DFT results

Calculations on the band of the bend of OH bonded to Si (mixed with the Si-O stretch of OH bonded to Si; motion of the slab's own bonds; one mode per cell) at the reacting site before the step O-H* + HfCp(NMe2)3 → O-Hf(NMe2)3* + CpH on α-cristobalite SiO2(101) with 4.9 single silanols per nm² (1.6 nm² cell) with r2SCAN+rVV10 (remark: not checked against measurements) yield an IR band intensity per simulation cell (electric field along the surface normal) of 2.2 km/mol. With rev-vdW-DF2, we obtain for the band of the rock of CH3 bonded to N (the 2nd highest in wavenumber of 4 such; one mode per cell) at the reacting site after the step SiMe3(NMe2) → SiMe3* + NMe2* on half a monolayer of O in threefold-hollow sites on Mo(110), 2×1 (1.1 nm² supercell) (remark: not checked against measurements; the product may have lower forms) an IR band intensity per simulation cell (electric field along the surface normal) of 0.4 km/mol. With GGA-PBEsol, we obtain for the band of the symmetric C-H stretch of CH3 bonded to Al (one mode per cell) at the reacting site after the step O-H* + O-AlMe2* → (O)2AlMe* + CH4 (earlier: AlMe3 monomer binds at O-H and loses Me as CH4) on amorphous InGaZnO4 with 6.9 OH per nm² (1.2 nm² cell) (remark: not checked against measurements; one small patch, and a learned potential made the glass; another conformer than in r2SCAN+rVV10; the product may have lower forms) an IR band intensity per simulation cell (electric field along the surface normal) of 3.4 km/mol. With GGA-PBEsol, we obtain for the band of the Si-H stretch of SiH3 bonded to Si (one mode per cell) at the reacting site after the step Si2H6(g) → SiH3* + SiH3* (at two bonded surface atoms (bare Si and bare Ge)) on otherwise H-passivated (110) surface of Si (1.3 nm² supercell) (remark: not checked against measurements; the product may have lower forms; rough, from few k-points) a per-cell infrared absorption intensity summed over x and y in the surface plane of 270 km/mol. Calculations on the band of the W-Cl stretch of Cl bonded to Ru and W (one mode per cell) at the reacting site after the step WCl4* → WCl3* + Cl* (earlier: WCl5 dissociates at its bond to Cl) on bare Ru(0001) (1.0 nm² cell) with GGA-PBEsol (remark: not checked against measurements; the product may have lower forms) yield an IR band intensity per simulation cell (electric field along the surface normal) of 1.3 km/mol. Calculations on the band of the antisymmetric N-C stretch of CH3 bonded to N (mixed with the rock of CH3 bonded to N; the higher in wavenumber of 2 such; 2 modes per cell) at the reacting site after the step Hf(NMe2)4 → Hf(NMe2)3* + NMe2* on clean GaN(10-10) slab (1.0 nm² supercell) with rev-vdW-DF2 (remark: not checked against measurements; the product may have lower forms) yield an IR band intensity per simulation cell (electric field along the surface normal) of 0.5 km/mol. Calculations on the band of the rock of NH2 bonded to Hf (one mode per cell) at the reacting site after the step N-HfCl(NH2)2* + NH3 → N-Hf(NH2)3* + HCl (earlier: HfCl4 binds at N-H and loses Cl as HCl, then NH3 replaces the grafted group's Cl with NH2, releasing HCl (twice)) on β-Si3N4(0001) with surface densities of 6.0 nm⁻² for NH2 and 6.0 nm⁻² for NH (1.5 nm² supercell) with GGA-PBEsol (remark: not checked against measurements; the product may have lower forms; less sure, as it couples to atoms that were held; rough, from few k-points) yield a per-cell infrared absorption intensity summed over x and y in the surface plane of 180 km/mol. Calculations on the band of the symmetric Al-O stretch of OH bonded to two Al (one mode per cell) at the reacting site after the step O-H* + (O)2HfCl2* → (O)3HfCl* + HCl (earlier: HfCl4 binds at O-H and loses Cl as HCl, then the grafted group loses Cl as HCl to another O-H) on hydroxylated α-Al2O3(0001) (15.3 bridging OH/nm²) (1.4 nm² supercell) with rev-vdW-DF2 (remark: not checked against measurements; the product may have lower forms; less sure, as it couples to atoms that were held) yield an IR band intensity per simulation cell (electric field along the surface normal) of 12 km/mol. With rev-vdW-DF2, we obtain for the band of the bend of OH bonded to Ga and Hf (the lower in wavenumber of 2 such; one mode per cell) at the reacting site after the step O-H* + GaEt3 → O-GaEt2* + C2H6 on hydroxylated monoclinic HfO2(-111) with terminal and bridging OH densities of 2.3 and 2.3 nm⁻² respectively (1.3 nm² supercell) (remark: not checked against measurements; the product may have lower forms) an IR band intensity per simulation cell (electric field along the surface normal) of 0.9 km/mol.